First-principles data

## BiGaSnTe (R3m, no. 160), two-dimensional structure, 1L
rVV10 results
formation enthalpy: 0.01 eV/atom

## Ge₂IrTi₂ (C2/m, no. 12)
r2SCAN results
N(E) within ~0.4 eV of E_F: 0.585 states/eV per atom

## BeHg₂SeTe₃Zn (Pm, no. 6)
B1WC results
calculated band gap: 1.11 eV

## CdF₆MgRb₂ (Fm-3m, no. 225), neutral F vacancy, supercell size: 30 atoms, reference: pure elements
PBEsol results
remark: doubtful
E_f: 5.33 eV

## Nb2TiVO8 (Cmmm), (010) surface, 10.0 Å film
HSE06 results
remark: doubtful: the cells may differ in a second way, such as a distortion that only some of them made, so their differences needn't come from the stated change
net spin moment: 0.19 μB/atom

## Ge₅Si₂ (Cm, no. 8), neutral Si vacancy (site 1 of 4), supercell size: 42 atoms, chemical potential limit: Ge-rich
SevenNet-l3i5 (machine-learned potential) results
E_f: 1.81 eV

## TiIrGe (P-6m2)
r2SCAN+D3(BJ)+SOC results
N(E) within ~0.4 eV of E_F: 0.598 states/eV per atom

## KRbS₄Sb₂ (C2, no. 5)
r2SCAN+D3(BJ) results
direction-averaged hole mass m_h (harmonic mean): 0.972 m0

## MoNi₂Pt (I-4m2, no. 119), (100) facet, 3.6 Å thick layer
r2SCAN+rVV10 results
work function Φ: 5.17 eV

## AlN (Fm-3m), Cr substituting for Al, 1 in 27
r2SCAN results
remark: doubtful
energy of substitution: 1.39 eV

## BS₂ (boron disulfide) (P2₁/c, no. 14)
r2SCAN+D3(BJ) results
calculated largest eigenvalue gap in the neighborhood of the Fermi level: 2.647 eV
calculated gap between the highest occupied and lowest unoccupied levels: 2.647 eV

## CuTi₃ (P4/mmm, no. 123), neutral Ti vacancy (next to 12 Ti), 32-site supercell
BEEF-vdW results
remark: doubtful: the average over energy may be far from the value at the Fermi level itself, and can even change the other way
N(E) within ~0.4 eV of E_F: 1.191 states/eV per atom